First-principles data

formula	space group	case	method	remark	result	experiment
orthorhombic AuAg₄In(100)	Cmmm, No. 65	6.1 Å film	BEEF-vdW	doubtful	DOS near EF (about ±0.2 eV) 0.305 states/eV per atom	-
tetragonal Zr₂Ni₂Li	P4/mbm, No. 127	-	HSE06 hybrid DFT	doubtful: it includes the strain energy of another functional's geometry	heat of formation -0.25 eV atom⁻¹	-
hexagonal titanium(II) sulfide (TiS)	P6₃/mmc, No. 194	tantalum on the titanium site, 1 in 18	mBEEF	-	DOS near EF (about ±0.4 eV) 0.593 states/eV per atom	-
tetragonal AuTlS₂(100)	P4/mbm, No. 127	3.7 Å film	MACE-MPA-0 (machine-learned potential)	-	surface energy σ 0.16 J/m^2	-
Pb3O4	Pbam	-	HLE16	-	theoretical largest Eg near the Fermi energy 1.589 eV; theoretical occupied-unoccupied gap 1.589 eV	Pb3O4 (red lead, P42/mbc): band gap = 2.25 eV
orthorhombic copper germanium telluride (Cu₂GeTe₃)	Imm2, No. 44	(010) facet, 6.3 Å film	r²SCAN+SOC	-	DOS near EF (about ±0.2 eV) 0.246 states/eV per atom	-
cubic Rb₂NaTlF₆	Fm3̄m, No. 225	indium on the thallium site, 1 in 4	evGW0@r²SCAN	-	theoretical largest Eg near the Fermi energy 8.060 eV; theoretical occupied-unoccupied gap 8.060 eV	-
monoclinic calcium aluminum silicon nitride (CaAlSiN₃)	P2₁, No. 4	neutral interstitial oxygen, 36-atom cell, from the pure elements	r2SCAN meta-GGA	-	energy of formation -0.28 eV	-
tetragonal Ga₄AsSb₃	I4̄2m, No. 121	-	DFT-LDA	-	theoretical occupied-unoccupied gap 0.016 eV	-
orthorhombic Co₂Te₂ClBr	Pmm2, No. 25	neutral tellurium monovacancy (site 2 of 2), 24-atom cell	HSE06 hybrid DFT	-	spin polarization near the Fermi level 3.77 %; total magnetic moment per cell 6.442 μ_B; largest atomic spin magnetic moment 2.327 μ_B	-
trigonal niobium subcarbide (Nb₂C)	P3̄m1, No. 164	yttrium on the niobium site, 1 in 18	DFT (PBEsol)	-	energy of substitution 1.50 eV	-
monoclinic WMoS₃Se	C2/m, No. 12	nanosheet, 1 layer	r²SCAN+D3(BJ)	-	CBM effective mass 0.40 m_0	-
cubic rhodium(III) fluoride (RhF₃)	Fd3̄m, No. 227	bromine on the fluorine site, 1 in 24	HSE06 hybrid DFT	-	theoretical largest Eg near the Fermi energy 2.921 eV; theoretical occupied-unoccupied gap 2.921 eV	-
monoclinic CsHSe(100)	P2₁/m, No. 11	9.5 Å film	r²SCAN+SOC	-	theoretical direct band gap 3.063 eV	-
chalcopyrite zinc tin diarsenide	-	lead on the tin site, 1 in 8	HSE06 hybrid DFT	-	energy of substitution 0.66 eV	-
rhombohedral Hf₄C₃S	R3̄m, No. 166	-	BLYP	-	DOS near EF (about ±0.4 eV) 0.317 states/eV per atom	-
orthorhombic Ti₂NbCo₃	Imma, No. 74	neutral titanium antisite on the niobium site, 24-atom cell	MVS	-	DOS near EF (about ±0.4 eV) 0.849 states/eV per atom	-
monoclinic CsH₂N	P2₁/m, No. 11	-	HSE06 hybrid DFT	-	theoretical VBM–CBM gap 3.21 eV	-
rhombohedral Au₃AgZn₄	R3̄m, No. 166	neutral zinc monovacancy (14-fold site), 32-atom cell, from the pure elements	r2SCAN meta-GGA	-	energy of formation 0.53 eV	-
rhombohedral RaPtBr₆	R3̄m, No. 166	-	r2SCAN meta-GGA	-	volume 32.1 Å³/atom	-
tetragonal MnAg₃Se₄	I4̄2m, No. 121	-	r2SCAN meta-GGA	-	volume 25.2 Å³/atom	-
CsRbZn2P2	P-3m1	-	r2SCAN meta-GGA	-	cell length a 4.089 Å; cell parameter along the c axis 11.27 Å	-
BaPd2Au	R-3m	(10-10) surface, 5.3 Å film	MS-B86bl	-	DOS near EF (about ±0.2 eV) 0.415 states/eV per atom	-
monoclinic ZrSnS₃Se	C2/m, No. 12	-	r2SCAN meta-GGA	-	cell length a 12.90 Å; unit cell dimension b 7.504 Å; cell parameter along the c axis 7.385 Å	-
trigonal NiAl₅(101̄0)	P3̄m1, No. 164	9.8 Å film	HSE06 hybrid DFT	-	DOS near EF (about ±0.2 eV) 0.342 states/eV per atom	-
La6Sb5Se	C2/m	K substituting for La (site 1 of 2), 1 in 18	r2SCAN meta-GGA	-	DOS near EF (about ±0.4 eV) 0.158 states/eV per atom	-
triclinic Ba₂Se₃S	P1, No. 1	phosphorus on the selenium site (site 2 of 3), 1 in 18	r²SCAN+D4	-	total magnetic moment per cell 1 μ_B; largest atomic spin magnetic moment 0.297 μ_B	-
CrPd6In	P4/mmm	-	MVS	-	DOS near EF (about ±0.4 eV) 0.872 states/eV per atom; largest atomic spin magnetic moment 3.518 μ_B	-
orthorhombic Pb₅S₂SeTe₂	Imm2, No. 44	bromine on the sulfur site (site 1 of 2), 10% Br	HSE06 hybrid DFT	doubtful: the cells may differ in a second way, such as a distortion that only some of them made, so their differences needn't come from the stated change	theoretical largest Eg near the Fermi energy 0.859 eV	-
trigonal TiSn₃S₂Se₆	P3m1, No. 156	neutral selenium antisite on the sulfur site (site 2 of 2), 36-atom cell, from the pure elements	MACE-MPA-0+D3(BJ) (machine-learned potential)	-	energy of formation 0.22 eV	-
PdTeI2	P21/m	sheet, 2 layers	r²SCAN+D3(BJ)	-	CBM depth below vacuum 5.54 eV	-
hexagonal BaTlSb(101̄0)	P6₃mc, No. 186	8.4 Å film	r2SCAN meta-GGA	-	CBM depth below vacuum 2.77 eV	-